PBEsol run on BaRh6Si4 (space group P-6m2) finished: formation energy = -0.85 eV/atom
GAM run on Pb6Te3SeS2 (space group Pmmm) finished: formation energy = -0.34 eV/atom
r2SCAN+D3(BJ) run on PdZrWSe6 (space group Cm), nanosheet, 1 layer finished: formation energy = -0.62 eV/atom
BEEF-vdW run on PtCu5 (space group C2/m) (remark: doubtful: it includes the strain energy of another functional's geometry) finished: formation energy = -0.05 eV/atom